[PBEsol ΔSCF on r2SCAN+rVV10 geometries] hydroxylated (-111) face of monoclinic-phase HfO2 bearing 2.3 terminal and 2.3 bridging OH groups per square nanometer, surface Hf atom (bonded to 6 O, and to C of the adsorbate; 1.6 Å below the adsorbate-free surface's top heavy atom) beside the adsorbed product of the step Ni(CO)4 → Ni(CO)3* + CO, surface concentration Γ = 0.76 nm⁻² (remark: its lab check passed, but had no case like this; its calibration, in a metal, may not carry over; the product may have lower forms; less sure, as electrons probably drifted into a level that the hole pulls down; less sure for a transition metal in a compound): core-level Hf 4f7/2 binding energy (from the vacuum level of the adsorbate-free surface, calibrated to one measured line) = 21.11 eV